First-principles data

SevenNet-l3i5 (machine-learned potential) run on HfSnO4 (space group Cmmm), at 8 GPa finished: enthalpy difference with respect to the I41/a structure = -25.80 meV per atom